DFT results

Calculations on a 2D slab of SnHfSe2Te2 with WC (remark: doubtful: it includes the strain energy of another functional's geometry) yield a formation energy of -0.6 eV per atom.
When unstrained ZnS (sphalerite, F-43m) is measured, the electronic permittivity is 5.2. When unstrained ZnS (zincblende, F-43m) is measured, the refractive index is 2.26 (at 3000 nm). Calculations on zinc blende ZnS (F-43m, cubic) ([110] axis strained by -2.4%, remaining dimensions unchanged) with PBE yield a lowest optical phonon at the zone centre (negative if imaginary) of 270.0 cm⁻¹, a mean electronic relative permittivity of 5.990 and a long-wavelength refractive index (mean over directions) of 2.447.
Calculations on tetragonal CuHgAs (P4/nmm, tetragonal) (under 1.5 GPa pressure) with PBE yield a density of states within about 0.2 eV of the Fermi level of 0.326 states/eV per atom.
With PET-OMat-S (machine-learned potential), we obtain for rhombohedral SbGa4P3As2 (R3m, rhombohedral) a formation energy of -0.2 eV per atom.